First-principles data

Formula & Symmetry & Theory & Result \\
\hline
Ac$_2$MnFeO$_6$ & C2/m & r2SCAN+U & largest atomic moment 3.90 μB; magnetisation 0.00 T; lead of parallel spins over the best other order -75.5 meV per magnetic atom \\
KRuIrO$_6$ & P312 & r2SCAN & theoretical least direct gap 0.27 eV \\